Simulation summary

HSE06 run on interstitial oxygen close to the interface of amorphous Al₂O₃ with the (001) face of In₂O₃ in the bixbyite structure, 0.0 Å into the amorphous Al2O3 from interface 2, bonded to 2 Al + 1 O at charge +2, bonded to 4 In at charge -2 (remark: one site in one model; a metastable level; this method missed its lab check; includes rebonding) finished: vertical level above valence band of bixbyite In2O3 (charge +1 to 0) = 3.28 eV, Franck-Condon relaxation energy in charge state 0 after the vertical transition from +1 = 2.22 eV, configuration coordinate displacement ΔQ for the +1/0 transition = 10.9 amu^½ Å